Computed values

Ca2 Ga3 Si1 Zn4 [#115], In_Zn (site 3 of 3), 1 in every 12 substituted | HSE06 | near-Fermi-level density of states (DOS, window half-width ≈ 0.4 eV) 0.270 states/eV per atom
In2 Ir1 [#225] | HSE06 | bulk modulus K 119 GPa
CuGaSiSe4 [I-4], Zn substituting for Ga, 1 in 5 | r2SCAN | substitution energy 0.59 eV
Ag2 Cl6 Rh1 [#148] | r²SCAN+D3(BJ)-ATM+SOC | ΔH_f -0.73 eV per atom
Ag1 Au1 Pd1 Sn2 [#156] | PET-OMat-S (machine-learned potential) | atomic volume 21.2 Å^3/atom
Cl6 K2 Na1 Y1 [#148] | PBEsol | ΔH_f -2.13 eV per atom
Ca1 La2 O2 [#139] | MACE-MPA-0 (machine-learned potential) (remark: doubtful: it relaxed to a cell whose proportions differ from the given one's by over 8%) | lowest optical phonon frequency at Γ (imaginary shown as negative) 78.65 cm⁻¹
Al4 Ru5 Ta1 [#2], Al_Ru× (next to 6 Al, 6 Ru and 2 Ta), supercell size: 30 atoms | rev-vdW-DF2 | near-Fermi-level density of states (DOS, window half-width ≈ 0.4 eV) 0.419 states/eV per atom
ordered GaP₀.₄Sb₀.₆ (0 1 0) [#44], 10.3 Å thick | HSEsol | ionization potential 5.13 eV
Cd1 K2 S4 Sn1 (1 0 0) [#82], 18.1 Å thick | HSE06 | surface energy σ 0.23 J/m2
Nb1 Pd7 (1 0 0) [#139], 3.9 Å thick | PET-MAD-S 1.6 (machine-learned potential) | surface energy σ 1.87 J/m2
Mn4FeAl5 [P4/mmm] | r2SCAN | near-Fermi-level density of states (DOS, window half-width ≈ 0.4 eV) 0.633 states/eV per atom | spin polarization ratio near the Fermi energy -45.27 % | maximum spin magnetic moment on a single atom 2.662 Bohr magnetons
beta-indium monoselenide [#194], vanadium at the Se position, 1 in every 16 substituted | r²SCAN+rVV10 | lattice constant a 4.002 Å | c-axis lattice parameter 16.46 Å | average nearest-neighbor distance at the 3-coordinate dopant site 2.757 Å | volumetric strain based on volume per atom -3.931 %
Ni4 P4 Ti5 [#2], Pt_Ni, 1 in every 8 substituted | BLYP | near-Fermi-level density of states (DOS, window half-width ≈ 0.4 eV) 0.684 states/eV per atom
S2 Sb1 Sc1 [#15] | HSE06 | ΔH_f -1.29 eV per atom
Ir4CoAl5 [P4/mmm] | PBEsol (remark: without LO-TO splitting) | highest optical phonon frequency at Γ 450 cm⁻¹
La1 Si1 Zn1 (1 0 0) [#119], 6.3 Å thick | r2SCAN | surface energy σ 1.33 J/m2
In3 Se4 [#166] | HISS | calculated VBM–CBM gap 0.00 eV [measured: In3 Se4 (phase not stated): optical gap 0.55 eV (approximate, self-doped n-type)]
LaY2In6 [P6/mmm], neutral Y-on-In antisite, 27-atom cell, from the pure elements | r²SCAN+SOC (remark: doubtful: it includes the strain energy of another functional's geometry) | E_form 0.60 eV
Re1 S1 Te1 [#216], Cu_Re, doped with 25% copper | r2SCAN | lattice constant a 10.43 Å | average nearest-neighbor distance at the 3-coordinate dopant site 2.434 Å | volumetric strain based on volume per atom 6.966 %
Ba2 Nb2 O7 [#36], Hf_Nb (6-fold site), 1 in every 8 substituted | PBEsol (remark: doubtful: it relaxed to a cell whose proportions differ from the given one's by over 8%) | substitution energy 0.80 eV
ordered Hf₀.₅Zr₀.₅B₂ (112̄0) [#191], 4.7 Å thick | HISS+SOC (remark: doubtful: it includes the strain energy of another functional's geometry) | surface energy σ 3.89 J/m2
SrTiN2, (100) film, about 10 Å thick | LDA | ionization potential 3.72 eV
Ba2 H6 Mg1 (1 1 1) [#225], 18.4 Å thick | PBEsol | electron affinity χ 1.21 eV